{"compound": "TiZrN2", "space_group": "I41/amd, No. 141", "system": "neutral Zr_{Ti} defect, vs. pure elements, 32 atoms/cell", "method": "DFT (r2SCAN)", "defect formation energy [eV]": 0.0}
{"compound": "AlCu3Ni4", "space_group": "Pmm2, No. 25", "system": "neutral Ni_{Cu} defect (site 2 of 3), vs. pure elements, 32 atoms/cell", "method": "MACE-MPA-0 (machine-learned potential)", "defect formation energy [eV]": -0.3}
{"compound": "GeSi13", "space_group": "C2, No. 5", "system": "neutral H_{i} defect, supercell size: 56 atoms, chemical potential limit: Ge-rich", "method": "DFT (PBEsol)", "defect formation energy [eV]": 1.3}
{"compound": "AlZr4Ge7", "space_group": "C2, No. 5", "system": "neutral V_{Al} defect, vs. pure elements, 48 atoms/cell", "method": "DFT (r2SCAN)", "defect formation energy [eV]": 1.8}
{"compound": "Ag6Al", "space_group": "R-3", "system": "neutral Ag vacancy, 28-atom cell, Al-rich", "method": "DFT (PBEsol)", "defect formation energy [eV]": 0.9}
{"compound": "Al2In3AsSb4", "space_group": "C2, No. 5", "system": "neutral Al_{i} defect, vs. pure elements, 30 atoms/cell", "method": "r2SCAN+SOC", "remark": "doubtful: it includes the strain energy of another functional's geometry", "defect formation energy [eV]": 2.7}
{"compound": "Ti2Hf3C2N3", "space_group": "R-3m, No. 166", "system": "neutral Ti_{Hf} defect (next to 6 C), vs. pure elements, 40 atoms/cell", "method": "DFT (PBEsol)", "defect formation energy [eV]": 0.2}
{"compound": "Mg4RhCu3", "space_group": "P4/mmm", "system": "neutral Cu vacancy (site 1 of 3), 32-atom cell, from the pure elements", "method": "DFT (r2SCAN)", "defect formation energy [eV]": 0.4}
{"compound": "Sn2Zr3Sc", "space_group": "P-4m2, No. 115", "system": "neutral V_{Zr} defect (8-fold site), vs. pure elements, 24 atoms/cell", "method": "vdW-DF3-opt1", "remark": "doubtful: it includes the strain energy of another functional's geometry", "defect formation energy [eV]": 1.4}
{"compound": "TaCo8", "space_group": "I4/mmm", "system": "neutral Co vacancy (next to 10 Co and 2 Ta), 27-atom cell, Ta-rich", "method": "PET-OMat-S (machine-learned potential)", "defect formation energy [eV]": 1.6}
{"compound": "AlGaTeSe", "space_group": "P3m1, No. 156", "system": "neutral V_{Al} defect (site 3 of 4), vs. pure elements, 48 atoms/cell", "method": "DFT-LDA", "remark": "doubtful: it includes the strain energy of another functional's geometry", "defect formation energy [eV]": 2.1}
{"compound": "La2YLuO6", "space_group": "P21/c", "system": "neutral La-on-Y antisite, 40-atom cell, from the pure elements", "method": "MS-PBEl", "remark": "doubtful: it includes the strain energy of another functional's geometry", "defect formation energy [eV]": 1.2}